{"formula": "MnP-type CoP", "xc": "HSE06", "calculated E_gap [eV]": 0.00}
{"formula": "Ba2AgAuSb2", "sg": "P-6m2", "xc": "r2SCAN+rVV10", "calculated E_gap [eV]": 0.00}
{"formula": "La2Rh4Sn3Sb", "sg": "P-4m2", "xc": "r²SCAN", "calculated E_gap [eV]": 0.00}
{"formula": "NiZr2Se6", "sg": "C2/m", "xc": "HSE06", "calculated E_gap [eV]": 0.00}
{"formula": "K2PbCl2F2", "sg": "I4/mmm", "xc": "HSE06", "calculated E_gap [eV]": 4.37}
{"formula": "SrRhIrP2", "sg": "P3221", "xc": "HSE06", "calculated E_gap [eV]": 0.62}
{"formula": "AmO2(IO3)2", "sg": "P21/c", "xc": "HSE06", "calculated E_gap [eV]": 2.96}
{"formula": "Cs3CeEr2S6", "sg": "C2/m", "xc": "r2SCAN+rVV10", "remark": "4f levels left out", "calculated E_gap [eV]": 0.60}
{"formula": "MgAuAs", "sg": "P63mc", "xc": "r²SCAN", "calculated E_gap [eV]": 0.00}
{"formula": "Eu2YbWO6", "sg": "C2/m", "xc": "HSE06", "calculated E_gap [eV]": 0.88}
{"formula": "Zr2Zn2C", "sg": "R-3m", "xc": "r²SCAN", "calculated E_gap [eV]": 0.00}
{"formula": "Cu2HfTeSeS", "sg": "C2/m", "xc": "HSE06", "calculated E_gap [eV]": 0.78}
{"formula": "Cs2Zn3ScF12", "sg": "R-3m", "xc": "r²SCAN", "calculated E_gap [eV]": 0.00}
{"formula": "K2Pd3US6", "sg": "Fmmm", "xc": "r²SCAN", "calculated E_gap [eV]": 0.07}
{"formula": "Li2CrPaSe4", "sg": "P2/m", "xc": "HSE06", "calculated E_gap [eV]": 0.90}
{"formula": "NaLiPuO3", "sg": "P21/m", "xc": "HSE06", "calculated E_gap [eV]": 2.63}
{"formula": "TiMoGa", "sg": "I4/mmm", "xc": "r²SCAN", "calculated E_gap [eV]": 0.00}
{"formula": "Li3Pt3O8", "sg": "R-3m", "xc": "HSE06", "calculated E_gap [eV]": 0.00}
{"formula": "Rb3AgMg2Br9", "sg": "P-3m1", "xc": "r2SCAN+rVV10", "calculated E_gap [eV]": 0.00}
{"formula": "GaAsO4", "sg": "Cmcm", "xc": "r²SCAN", "calculated E_gap [eV]": 2.76}
{"formula": "Ni(NO3)2·2H2O", "sg": "P21/c", "xc": "HSE06", "calculated E_gap [eV]": 4.98}
{"formula": "BaTeS2O8", "sg": "C2/m", "xc": "HSE06", "calculated E_gap [eV]": 3.46}
{"formula": "Ga2BiSb", "sg": "I-42d", "xc": "HSE06", "calculated E_gap [eV]": 0.00}
{"formula": "La3CuAu2", "sg": "Cmmm", "xc": "r²SCAN", "calculated E_gap [eV]": 0.00}